DFT results

Nb2S8VW [Pmm2], neutral point defect Va_Nb (site 2 of 2), supercell of 24 atoms by DFT-r2SCAN => largest spin moment on one atom 0.615 μB
Ga3N2P [P3m1] by DFT-r2SCAN => density of states within about 0.4 eV of the Fermi level 0.053 states/eV per atom
HfPRh [P31m], neutral point defect Rh_P (next to 3 Hf and 6 Rh), supercell of 27 atoms by v2-sregTM => density of states within about 0.4 eV of the Fermi level 0.560 states/eV per atom
A15 GaNb3 by DFT (LDA) => density of states within about 0.4 eV of the Fermi level 1.221 states/eV per atom
Al8GaInN4P6 [Cm] by DFT-HSE06 (remark: doubtful: it includes the strain energy of another functional's geometry) => energy of mixing from InAl4N2P3 and GaAl4N2P3 in the R3m structure -4.761 meV/atom
BaO8SrW2 [I-4m2] by r2SCAN+rVV10 => mean electron effective mass 1.03 m_e
Ga2STe [C2/m], two-dimensional structure, 2-layer-thick film by HSE06+D3 => electron affinity 3.9 eV
Ag6Pt5 [Cm], neutral point defect v_Ag (site 1 of 6), supercell of 33 atoms by DFT-PBEsol => density of states within about 0.4 eV of the Fermi level 0.588 states/eV per atom
BaCaIrZn6 [P3m1] by DFT-r2SCAN => volume 20 Å³/atom
Sc3AgAl3Ge2 [P31m], neutral Al vacancy, 27-atom cell by DFT-PBEsol => density of states within about 0.4 eV of the Fermi level 0.509 states/eV per atom
(10-10)-oriented magnesium silicide surface [P-62m], 6.1 Å slab by rev-vdW-DF2 => work function 4.1 eV
Si3Sn [P-4m2], neutral point defect v_Si (site 3 of 5), supercell size: 24 atoms, chemical potential limit: Sn-rich by DFT-PBEsol => formation energy 2.2 eV
(1 0 0)-oriented Cu2Pd5Sb surface [I4/mmm], 10.1 Å slab by DFT-HSE06 => work function 4.6 eV
GeInTe [R-3m], point defect Sn_In, 1 out of 8 by rev-vdW-DF2 => substitution energy 0.8 eV
Fe2MnNi2Pt [P4mm], neutral point defect v_Fe (next to 4 Fe, 4 Ni and 4 Pt), pure-element reservoirs, 54-atom supercell by DFT-r2SCAN (remark: not the ground state) => formation energy 1.5 eV
Al4RhSi2Sr [P4/mmm] by DFT-r2SCAN => lattice constant a 4.200 Å, lattice constant c 8.325 Å
BaCaGa [P4/nmm] by MACE-MPA-0 (machine-learned potential) => volume 37 Å³/atom
beryllium diphosphide [P2_1/c] by DFT-HSE06 => calculated widest gap near the Fermi level 1.746 eV, calculated gap between filled and empty levels 1.746 eV
Al3La3Sn2Tl [Cm] by optB88-vdW (remark: doubtful: it includes the strain energy of another functional's geometry) => energy of mixing from La3Tl4Sn2 and La3Al4Sn2 in the C2/m structure 33.63 meV/atom
CaCuSTe2Y [Cmcm] by DD-RSH-CAM => calculated widest gap near the Fermi level 1.362 eV, calculated gap between filled and empty levels 1.362 eV
AsBr6Cs2Na [Fm-3m], neutral point defect v_Br, supercell of 30 atoms by DFT-HSE06 (remark: doubtful) => calculated widest gap near the Fermi level 1.718 eV
Zr2FeSi2 [P4/mbm], (100) surface, 12.3 Å film by DFT-r2SCAN => density of states within about 0.2 eV of the Fermi level 0.597 states/eV per atom
Ge5SY8 [I-4], point defect As_Ge (site 2 of 2), 1 out of 10 by DFT-HSE06 => substitution energy -1.0 eV
CN2VW2 [P-6m2], neutral point defect Va_V, pure-element reservoirs, 24-atom supercell by BLYP (remark: doubtful: it includes the strain energy of another functional's geometry) => formation energy 1.8 eV
(1 1 0)-oriented Co2Pt3 surface [I4/mmm], 3.8 Å slab by r2SCAN+SOC (remark: doubtful: it includes the strain energy of another functional's geometry) => surface energy 2.2 J/m2
Al2Ga5Sb7 [I-4m2], point defect As_Sb (site 4 of 4), 1 out of 14 by DFT-r2SCAN => calculated widest gap near the Fermi level 0.731 eV, calculated gap between filled and empty levels 0.731 eV
Ag2Pt7 [P-31m] by r2SCAN+SOC (remark: doubtful: it includes the strain energy of another functional's geometry) => formation energy 0.0 eV/atom
Cs2AgCoCl6 [P-3m1] by DFT-r2SCAN => volume 29 Å³/atom
CrPt6In [P4/mmm], Nb substituting for Cr, 1 in 4 by r2SCAN+rVV10 => density of states within about 0.4 eV of the Fermi level 0.756 states/eV per atom, spin polarisation near the Fermi level 31.28 %, net spin moment of the cell 9.534 μB, largest spin moment on one atom 3.191 μB
InSSc2, (11-20) slab, around 9 Å in thickness, indices relative to the ordered structure's axes, outermost S exchanged for Se by DFT-PBEsol => calculated band gap 0.0 eV
C2MoSi [P1], neutral point defect Si_Mo (site 1 of 3), supercell of 24 atoms by DFT-HSE06 => density of states within about 0.4 eV of the Fermi level 0.180 states/eV per atom
cesium strontium chloride [P4/mbm] by HSE12s => calculated smallest direct gap 6.678 eV